## wurtzite-derived Zn2PN3, +2% uniaxial strain along [100], other dimensions held
PBEsol results
ε(0): 11

## InGa3P4 in P3m1, #156, -2.4% biaxial strain in the (10-10) plane
PBEsol results
remark: doubtful
ε(0): 12

## MgZn2F6 in P-31m, #162, at 16 GPa
PBEsol results
ε(0): 7

## Cs2AgRhF6 in Fm-3m, #225
r2SCAN results
ε(0): 7

## zinc-blende beryllium selenide in F-43m, #216, at 10 GPa
PBEsol+D3(BJ) results
ε(0): 7

## Ca4Mg2Sb3As in Cm, #8, on the lattice of Sr4Mg2Sb3As
PBEsol results
remark: doubtful
ε(0): 21

## CsBrCl2 in R-3m
PBEsol results
ε(0): 8

## zinc-blende magnesium selenide in F-43m, #216
r2SCAN results
ε(0): 7

## Cs3KAg2P2 in Pm
r²SCAN+D3(BJ)-ATM results
remark: doubtful
ε(0): 12

## Mg2Si2PSbAs2 in C2, -1.5% biaxial strain in the (001) plane
r2SCAN results
remark: doubtful
ε(0): 11

## KHCl2 in I4/mcm, #140
r2SCAN results
ε(0): 8

## CsI2Cl in R-3m, #166
r²SCAN+D3(BJ)-ATM results
ε(0): 11

## Ca3MgPNI2 in Pm, #6
PBEsol results
ε(0): 15

## Ca2Sc2O5 in C2/m, #12
r2SCAN results
ε(0): 16

## Ba3SrH6Br2 in Cm
r2SCAN results
ε(0): 11

## Cs6Au2IBr3 in C2, #5
r2SCAN results
ε(0): 6